* Rh4Pt3 [Imm2]: r²SCAN plasma frequency 6.22 eV, rms Fermi velocity 3.80 ×10⁵ m/s, resistivity times mean free path 5.31 ×10⁻¹⁶ Ω m², lowest plasma frequency 5.70 eV, highest plasma frequency 6.97 eV, resistivity times mean free path along best axis 4.19 ×10⁻¹⁶ Ω m²
* LaPd2Cu [Pnma]: r²SCAN plasma frequency 2.77 eV, rms Fermi velocity 4.08 ×10⁵ m/s, resistivity times mean free path 27.8 ×10⁻¹⁶ Ω m², lowest plasma frequency 2.43 eV, highest plasma frequency 3.14 eV, resistivity times mean free path along best axis 22.1 ×10⁻¹⁶ Ω m²
* Co2YLaSi2 [P4mm]: r²SCAN plasma frequency 2.00 eV, rms Fermi velocity 2.72 ×10⁵ m/s, resistivity times mean free path 37.1 ×10⁻¹⁶ Ω m², lowest plasma frequency 1.36 eV, highest plasma frequency 2.25 eV, resistivity times mean free path along best axis 29.8 ×10⁻¹⁶ Ω m²
* YScZn2 [P4/mmm]: r²SCAN plasma frequency 3.85 eV, rms Fermi velocity 3.84 ×10⁵ m/s, resistivity times mean free path 14.2 ×10⁻¹⁶ Ω m², lowest plasma frequency 2.66 eV, highest plasma frequency 4.33 eV, resistivity times mean free path along best axis 11.8 ×10⁻¹⁶ Ω m²
* MnCoRbSe3 [P21/m]: r²SCAN plasma frequency 0.56 eV, rms Fermi velocity 1.39 ×10⁵ m/s, resistivity times mean free path 245 ×10⁻¹⁶ Ω m², lowest plasma frequency 0.20 eV, highest plasma frequency 0.87 eV, resistivity times mean free path along best axis 111 ×10⁻¹⁶ Ω m²
* MgZrCu [P-62m]: r²SCAN plasma frequency 2.49 eV, rms Fermi velocity 2.23 ×10⁵ m/s, resistivity times mean free path 21.5 ×10⁻¹⁶ Ω m², lowest plasma frequency 2.02 eV, highest plasma frequency 3.22 eV, resistivity times mean free path along best axis 14.4 ×10⁻¹⁶ Ω m²
* GaCo5 [C2/m]: r²SCAN plasma frequency 5.70 eV, rms Fermi velocity 4.42 ×10⁵ m/s, resistivity times mean free path 9.74 ×10⁻¹⁶ Ω m², lowest plasma frequency 5.22 eV, highest plasma frequency 6.13 eV, resistivity times mean free path along best axis 8.14 ×10⁻¹⁶ Ω m²
* Zn5Mg2 [Ibam]: r²SCAN plasma frequency 6.54 eV, rms Fermi velocity 10.1 ×10⁵ m/s, resistivity times mean free path 12.2 ×10⁻¹⁶ Ω m², lowest plasma frequency 6.32 eV, highest plasma frequency 6.73 eV, resistivity times mean free path along best axis 11.6 ×10⁻¹⁶ Ω m²
* Ga2PtNi3 [Cmmm]: r²SCAN plasma frequency 4.10 eV, rms Fermi velocity 4.20 ×10⁵ m/s, resistivity times mean free path 13.0 ×10⁻¹⁶ Ω m², lowest plasma frequency 3.32 eV, highest plasma frequency 4.90 eV, resistivity times mean free path along best axis 9.58 ×10⁻¹⁶ Ω m²
* Sr3Co2O6 [C2]: r²SCAN+U plasma frequency 1.82 eV, rms Fermi velocity 4.93 ×10⁵ m/s, resistivity times mean free path 73.7 ×10⁻¹⁶ Ω m², lowest plasma frequency 0.04 eV, highest plasma frequency 3.14 eV, resistivity times mean free path along best axis 24.6 ×10⁻¹⁶ Ω m²
* SnCo3Mg2 [R-3m]: r²SCAN plasma frequency 4.16 eV, rms Fermi velocity 5.63 ×10⁵ m/s, resistivity times mean free path 19.4 ×10⁻¹⁶ Ω m², lowest plasma frequency 4.15 eV, highest plasma frequency 4.17 eV, resistivity times mean free path along best axis 18.8 ×10⁻¹⁶ Ω m²
* AuCu4Sc5 [P4/mmm]: r²SCAN plasma frequency 4.94 eV, rms Fermi velocity 5.13 ×10⁵ m/s, resistivity times mean free path 10.8 ×10⁻¹⁶ Ω m², lowest plasma frequency 4.07 eV, highest plasma frequency 5.32 eV, resistivity times mean free path along best axis 9.21 ×10⁻¹⁶ Ω m²
* Ni6Sc2Si [C2/m]: r²SCAN plasma frequency 3.19 eV, rms Fermi velocity 3.31 ×10⁵ m/s, resistivity times mean free path 17.2 ×10⁻¹⁶ Ω m², lowest plasma frequency 2.48 eV, highest plasma frequency 3.86 eV, resistivity times mean free path along best axis 12.6 ×10⁻¹⁶ Ω m²
* SrCaRh2Si2 [P4mm]: r²SCAN plasma frequency 3.70 eV, rms Fermi velocity 5.16 ×10⁵ m/s, resistivity times mean free path 19.0 ×10⁻¹⁶ Ω m², lowest plasma frequency 3.40 eV, highest plasma frequency 4.24 eV, resistivity times mean free path along best axis 15.3 ×10⁻¹⁶ Ω m²
* MgPtAu2 [P4/mmm]: r²SCAN plasma frequency 5.42 eV, rms Fermi velocity 10.5 ×10⁵ m/s, resistivity times mean free path 18.1 ×10⁻¹⁶ Ω m², lowest plasma frequency 4.31 eV, highest plasma frequency 5.89 eV, resistivity times mean free path along best axis 15.2 ×10⁻¹⁶ Ω m²
* Au2CuPd2 [C2/m]: r²SCAN plasma frequency 6.11 eV, rms Fermi velocity 8.27 ×10⁵ m/s, resistivity times mean free path 11.2 ×10⁻¹⁶ Ω m², lowest plasma frequency 5.73 eV, highest plasma frequency 6.62 eV, resistivity times mean free path along best axis 9.11 ×10⁻¹⁶ Ω m²